Computed values

We ran GGA-PBEsol on ruthenium monophosphide (C2/m, #12) and found that its density of electronic states g(E) within roughly 0.4 eV on either side of the Fermi level is 0.482 states/eV per atom, its isotropic shear modulus μ (Hill approximation) is 43.52 GPa, its Young's modulus (Voigt–Reuss–Hill average) is 122.7 GPa, its Voigt-Reuss-Hill Poisson ratio ν_VRH is 0.409, its polycrystalline longitudinal sound velocity is 5.873 km s⁻¹ and its transverse elastic wave velocity in the polycrystal is 2.304 km s⁻¹.
When the point defect Ti_Zr in ZrRuI6 (P31m, #157) (1 in 6) is calculated with r2SCAN+D3(BJ), the a-axis lattice constant is 7.175 angstrom, the c lattice constant is 6.481 angstrom, the average distance from the dopant site to its 7 nearest neighbors is 2.773 angstrom and the atomic volume change ΔΩ/Ω0 is -0.819 %.
We ran DD-r2SCANH on Mo4S2Te5Se (Pm) and found that its calculated bandgap energy is 1.04 eV.
When Ti4Mo3 (C2/m, #12) is calculated with GGA-PBEsol, the atomic volume is 15.6 Å^3/atom.
When a neutral S vacancy (site 3 of 8) in Cd3Hg2Zn3S8 (P3m1) (48-atom cell) is calculated with HSE, the calculated max. energy gap near EF is 1.514 eV and the calculated HOMO-LUMO energy gap ΔEHL is 1.514 eV.
When Sc2ZrCoCu2Al3(010) surface (Amm2, #38) (22.6 Å film) is calculated with GGA-PBEsol, the density of electronic states g(E) within roughly 0.2 eV on either side of the Fermi level is 0.927 states/eV per atom.
We ran HISS on La4CoBi2(100) surface (I4/mmm, #139) (5.0 Å film) and found that its density of electronic states g(E) within roughly 0.2 eV on either side of the Fermi level is 0.448 states/eV per atom.
When Sr4SnPbS6 (C2, #5) is calculated with SevenNet-l3i5 (machine-learned potential), the transverse elastic wave velocity in the polycrystal is 2.433 km s⁻¹ and the elastic-constant Debye temperature TD is 267.3 K.
When BaCuSbSe3 (P21/m) is calculated with HSE, the heat of formation is -0.94 eV per atom.
We ran r²SCAN on Sb substituting for S (next to 3 Re) in TaRe3S4Te4 (R3m) (1 in 16) and found that its density of electronic states g(E) within roughly 0.4 eV on either side of the Fermi level is 0.424 states/eV per atom.
When Si substituting for Sb (site 2 of 3) in Y6Sb5Se (C2/m) (1 in 15) is calculated with HSE, the density of electronic states g(E) within roughly 0.4 eV on either side of the Fermi level is 0.149 states/eV per atom.
When a 2D sheet of MnCr2O8 (P-3, #147) (1 layer) is calculated with r²SCAN, the electron band mass is 2.45 m0.
We ran r2SCAN+rVV10 on Ti3Nb2Al2(0001) surface (R-3m, #166) (13.3 Å film) and found that its density of electronic states g(E) within roughly 0.2 eV on either side of the Fermi level is 1.097 states/eV per atom.
We ran SevenNet-l3i5 (machine-learned potential) on Rh4CuNi3Al4 (Amm2, #38) and found that its atomic volume is 15.6 Å^3/atom.
When the (10-10) surface of Pb2CdSe3 (P-3m1) (3.6 Å film) is calculated with r²SCAN, the ionization energy is 4.63 eV.
When ScInN2 (P4mm) is calculated with r2SCAN+rVV10, the calculated max. energy gap near EF is 0.781 eV and the calculated HOMO-LUMO energy gap ΔEHL is 0.781 eV.